First-principles data

- a-Ga–Ge–Sb–Se (28 at.% Ga, 22 at.% Ge, 5 at.% Sb and 45 at.% Se): r²SCAN with HSE06's shift (remark: a learned potential made the glass; this method failed a lab check: Tauc gap, between like materials) theoretical Tauc gap 0.834 eV
- a-BSiAlOx (B:Si:Al = 40:40:20): r²SCAN+rVV10 (remark: a learned potential made the glass) density 2.140 g/cm³, Young's modulus 48.3 GPa, mean coordination of the cations 3.62, mean bond length 1.564 Å, formation energy -2.81 eV/atom